Y3TiBi5 in P6_3/mcm by a learned potential, Reuss's bound at 300 K, on a structure that the potential relaxed and DFT didn't → KR (300 K, MLIP) 63.5 GPa
Zr4NbZn3 in Im-3m by a learned potential, Reuss's bound at 300 K, on a structure that the potential relaxed and DFT didn't → KR (300 K, MLIP) 108.8 GPa